SiCl2I* → SiCl2* + I* on the Si-terminated tetragonal WSi2(112) surface / optB88-vdW//rev-vdW-DF2 (remark: not checked against measurements) / ΔE_rxn (species adsorbed separately): -0.41 eV
m-HfO2(010) between two W(110) contacts (5.6 extra O/nm²), W atom (bonded to 2 O at 2.08 to 2.09 Å and 9 W at 2.70 to 3.23 Å; bonded to the added O; in the electrode's outer plane) at interstitial O (1.5 Å into the monoclinic HfO2(010) from the electrode's outer plane) in a stack / LAK ΔSCF on r2SCAN geometries (remark: atoms' shifts narrowly missed their lab check; one small model of the interface) / W 4f core-level shift relative to the same atom in the defect-free structure: 0.41 eV
fluorinated (-111) facet of m-HfO2 carrying 18.3 F per square nanometre, ligand transfer F* + TiCl4 → Cl* + TiFCl3, which hands Cl to a top Hf atom (originally bonded to 5 F and 3 O), 1.31 nm² surface cell / RPBE//r2SCAN+rVV10 (remark: r2SCAN+rVV10 missed its lab check on barriers; a higher saddle may lie on the way; the saddle may be that of another motion; the starting site has a lower form; the surface is metastable, as it has a lower form) / intrinsic activation energy (relative to the adsorbed reactant): 0.36 eV / TS energy relative to separated reactants: 1.59 eV / transition-state energy relative to the adsorbed products: 0.03 eV
single Sn_Mo defect on a site 4.0 Å under the stepped (321) surface of Mo / rev-vdW-DF2 (remark: this method missed its lab check on pure metals) / impurity formation energy E_form for Sn in place of Mo, relative to the elemental solids α-Sn and Mo: 0.72 eV
hydroxylated α-cristobalite SiO2(101) with 4.9 single silanols per nm², reaction O-Si(OEt)3* + H2O → O-Si(OH)(OEt)2* + EtOH (co-reactant's ligand exchange; following O-H* + Si(OEt)4 → O-Si(OEt)3* + EtOH; the grafted Si is bonded to one O of the surface), 1.63 nm² surface cell / r2SCAN+rVV10 (remark: not checked against measurements) / adsorption energy prior to reaction, negative for binding: -0.75 eV / reaction energy after desorption of the gaseous product, relative to the separated reactants: 0.25 eV / energy of the separated products relative to the separated reactants, at the best site found: 0.11 eV / energy of reaction from isolated reactants to adsorbed products, before any product desorbs: -0.13 eV / desorption energy of the gaseous product: 0.38 eV
an antiparallel bilayer of ZrSe2 sliding from AbC AcB to AbC BaC stacking, at -2% biaxial strain, sites lettered from the bottom, anions in capitals / r2SCAN+rVV10 (remark: this method missed its lab check) / Frenkel–Kontorova width of a shear-type domain wall: 4.65 nm
hydrogen-terminated silicon (111) surface with a single hydrogen atom on every outermost silicon atom, ordered monolayer of the alkene C12H7F17 (Si-H* + R-CH=CH2 → Si-CH2CH2R*, R = 1H,1H,2H,2H-perfluorodecyl) / rev-vdW-DF2 (remark: not checked against measurements; a small difference, which magnifies errors) / energy change per molecule added on taking the packing density from 2.23 to 2.61 per nm² (negative if energy is released): -1.8 eV / energy change per molecule added on taking the packing density from 2.61 to 3.13 per nm² (negative if energy is released): -2.2 eV
TiSi2 (Fddd), free-standing 1.24 nm thick (010) film, with a the shortest axis and c the longest, 18 atomic layers, both faces Si-terminated and cut 0.72 Å above the next Ti layer, 300 K, current along [10-1] / RPBE on rescaled r2SCAN geometries (remark: not checked against measurements) / width-normalised ballistic conductance for a chemical potential shift of -0.2 eV: 8.38 G₀/nm / width-normalised ballistic conductance for a chemical potential shift of -0.1 eV: 7.71 G₀/nm / width-normalised ballistic conductance for a chemical potential shift of +0.1 eV: 7.02 G₀/nm / width-normalised ballistic conductance for a chemical potential shift of +0.2 eV: 6.16 G₀/nm
the gas-phase dissociative electron attachment e⁻ + CF3OH → CF3O⁻ + H, parent molecule: trifluoromethanol / PBE0-D3(BJ)//ωB97X-D3(BJ) (remark: not checked against measurements) / thermodynamic threshold energy at 0 K: 0.54 eV
Ru(EtCp)2 adsorbed on Ru/Si-terminated CsCl-type RuSi(110) / rev-vdW-DF2 (remark: this method missed its lab check on binding energies) / free energy of adsorption with harmonic vibrational contributions at 200 °C and 10 Pa: 0.45 eV / free energy of adsorption with harmonic vibrational contributions at 300 °C and 10 Pa: 0.72 eV / free energy of adsorption with harmonic vibrational contributions at 400 °C and 10 Pa: 0.99 eV
Au/1H-WSe2 free-standing monolayer with a four-Se vacancy cluster made of two adjacent empty columns (one Au atom), at the saddle point for penetration through the sheet / r2SCAN+rVV10 / d⊥ from the sheet mid-plane: 0.00 Å / Bader charge of Au: -0.81 e / Au magnetic moment (Hirshfeld): 0.10 μ_B / net spin moment: 1 μ_B / minimum Au–W distance: 2.45 Å / deformation energy of the sheet: 3.27 eV
Ga-Zn-O in the amorphous phase (Ga:Zn at. ratio 1:1), hydroxyl's O at interstitial H (charge -1; with two electrons trapped on metals) / HSE06 ΔSCF on r2SCAN geometries (remark: a learned potential made the glass; without the cell's charged background, about 0.2 eV higher per unit of positive charge; some sites may ionize in a larger cell; most sites include a lasting rearrangement of the glass; most sites are probably less stable than at charge +1) / O 1s ⟨ΔEb⟩ over 8 sites (zero at the mean O binding energy of the film without defects): 0.87 eV / O 1s chemical shift with respect to the average O 1s binding energy in the defect-free film, lowest of 8 sites: 0.38 eV / shift in O 1s core-electron binding energy (ΔCEBE) from the O average of the film without defects, maximum of 8 sites: 1.21 eV
bare Rh(111), N atom (in C8H24N4Ta; bonded to 2 C and Ta; N-C 1.44 Å, N-Ta 2.06 Å) of reacted Ta(NMe2)5 (split into C8H24N4Ta (on Rh) and C2H6N (on Rh)), coverage 1.01 per nm² / RPBE ΔSCF on r2SCAN+rVV10 geometries (remark: its lab check passed, but had no case like this; other products may be lower; the hole is probably overscreened in this small cell; a charge-transfer final state, so the main line may lie higher) / nitrogen 1s electron binding energy below the Fermi level after calibration against a single experimental peak: 397.93 eV
periodic anatase TiO2/SiO2 (001) heterostructure, period of 1 + 1 cation planes, relaxed to zero stress, I-4m2 symmetry, axes a ≤ b referred to the ideal anatase cell / PBEsol on r2SCAN+rVV10 geometries (remark: this method missed its lab check) / ε∞ along a: 4.91 / ε∞ along b: 4.91 / cc component of the high-frequency dielectric tensor ε∞: 5.20
amorphous Si3N4 with 4.3 NH2 and 4.3 NH per nm², band of the N-H stretch of weakly hydrogen-bonded NH bonded to two Si (one mode per cell), 1.2 nm² cell / r2SCAN+rVV10 (remark: not checked against measurements; one small patch, and a learned potential made the glass) / infrared band strength per cell for out-of-plane polarisation: 20 km/mol
gas-phase dissociative electron attachment e⁻ + SiBr(OMe)3 → SiBr(OMe)2 + OCH3⁻ / PBE0-D3(BJ)//ωB97X-D3(BJ) (remark: not checked against measurements) / thermodynamic threshold energy at 0 K: 3.49 eV